DFT results

Compound & Case & Functional & Remark & Result \\
\hline
bare, unpassivated (0001) surface of the α polymorph of Al2O3 & surface Al atom (bonded to 5 O; 1.6 Å below the adsorbate-free surface's top heavy atom) beside reacted MoF6 (split into F4Mo (on Al and O) and 2 × F (on Al)), adsorption density 0.73 nm⁻² & HSE06 ΔSCF on r²SCAN+rVV10 geometries & its lab check passed, but had no case like this; its calibration, in a metal, may not carry over; other products may be lower & core-level Al 2p3/2 binding energy (from the vacuum level of the adsorbate-free surface, calibrated to one measured line) 79.42 eV \\
clean W(110) & reaction HfCl4 → HfCl3* + Cl* at a full inhibitor layer of butanoic acid (bound by nPrCOOH → C4H7O* + O* + ½ H2; 4.0 per nm²), 1.48 nm² supercell & rev-vdW-DF2//r²SCAN+rVV10 & not checked against measurements; the inhibitors move aside, over an unknown barrier & reaction energy (from the separated reactants to the adsorbed products) -0.67 eV \\
S-doped SnO2 (P42/mnm, 2.08% of O sites substituted, 1.1×10²¹ cm⁻³) & periodic array of neutral dopants, at the undoped r2SCAN lattice, site symmetry m, no spin-orbit coupling & LAK on r²SCAN geometries & not checked against measurements; another form is close in energy, and other methods may prefer it & shift of the conduction band edge on doping (aligned at the host's cores) 0.111 eV; spectral weight kept by the conduction band edge 98 %; share of the conduction band edge on S 1.4 % \\
vacant O site near the boundary between non-crystalline HfO2 and non-crystalline InGa3Zn2O8 & 5.5 Å from interface 2 in a-HfO2, coordinated by 4 Hf & HSE & one site in one model; one charge is only metastable; this method missed its lab check; includes rebonding & vertical level above valence band of amorphous InGa3Zn2O8 (charge 0 to +1) 2.31 eV; relaxation energy after the vertical transition (charge 0 to +1) 1.37 eV; mass-weighted displacement ΔQ between the charge states (+1/0) 17.2 amu^½ Å \\